{"compound": "gaseous Ge(O)H2", "system": "name: dihydridooxogermanium", "method": "ωB97M-V//ωB97X-D3(BJ)", "remark": "not checked against measurements; the ion is at best metastable", "ionization energy (adiabatic) [eV]": 9.73}
{"compound": "gaseous PH2Br", "system": "name: bromophosphine", "method": "r²SCAN-D4//ωB97X-D3(BJ)", "remark": "not checked against measurements", "ionization energy (adiabatic) [eV]": 9.33, "adiabatic electron affinity [eV]": 1.10, "vertical detachment energy (VDE) of the anion [eV]": 2.50}
{"compound": "gaseous AsF4", "system": "name: arsenic tetrafluoride", "method": "ωB97M-V//ωB97X-D3(BJ)", "remark": "not checked against measurements; unsure, as CCSD(T) disagrees", "ionization energy (adiabatic) [eV]": 9.52}
{"compound": "gaseous NiO", "system": "name: nickel monoxide", "method": "PBE0-D3(BJ)//ωB97X-D3(BJ)", "remark": "the double hybrid and the other functionals disagree", "ionization energy (adiabatic) [eV]": 9.08}
{"compound": "gaseous SiBr3SiBr2", "method": "ωB97M-V//ωB97X-D3(BJ)", "remark": "not checked against measurements", "ionization energy (adiabatic) [eV]": 7.29}
{"compound": "gaseous HfCl4(C2H4)", "system": "name: tetrachloro(ethylene)hafnium", "method": "r²SCAN-D4//ωB97X-D3(BJ)", "remark": "not checked against measurements; DFT may falsely share the charge between the ion's pieces", "adiabatic IE to a weakly bound cationic complex of fragments [eV]": 9.50}
{"compound": "gaseous TiCl2Br", "system": "name: bromodichlorotitanium", "method": "B2GP-PLYP-D3(BJ)//ωB97X-D3(BJ)", "remark": "not checked against measurements", "ionization energy (adiabatic) [eV]": 8.60, "EA_v [eV]": 1.65, "adiabatic electron affinity [eV]": 2.07, "vertical detachment energy (VDE) of the anion [eV]": 2.52}
{"compound": "gaseous Al(CF3)3", "system": "name: tris(trifluoromethyl)aluminium", "method": "r²SCAN-D4//ωB97X-D3(BJ)", "remark": "not checked against measurements", "adiabatic IE to a weakly bound cationic complex of fragments [eV]": 7.82, "EA_v [eV]": 1.52, "adiabatic electron affinity [eV]": 2.46, "vertical detachment energy (VDE) of the anion [eV]": 3.38}
{"compound": "gaseous Sc(OH)", "system": "name: hydroxoscandium", "method": "CCSD(T)//ωB97X-D3(BJ)", "remark": "not checked against measurements", "ionization energy (adiabatic) [eV]": 6.56, "EA_v [eV]": 0.22, "adiabatic electron affinity [eV]": 0.39, "vertical detachment energy (VDE) of the anion [eV]": 0.57}
{"compound": "gaseous GeCl3(OEt)", "system": "name: trichloro(ethoxy)germane", "method": "r²SCAN-D4//ωB97X-D3(BJ)", "remark": "not checked against measurements; the ion is at best metastable", "ionization energy (adiabatic) [eV]": 9.81}
{"compound": "gaseous c-C4H3F5", "system": "name: 1,1,2,2,3-pentafluorocyclobutane", "method": "r²SCAN-D4//ωB97X-D3(BJ)", "ionization energy (adiabatic) [eV]": 10.00}
{"compound": "gaseous Fe(CO)3(NCMe)", "system": "name: (acetonitrile)tricarbonyliron", "method": "r²SCAN-D4//ωB97X-D3(BJ)", "remark": "not checked against measurements; a ground state's spin is unsure", "ionization energy (adiabatic) [eV]": 7.00}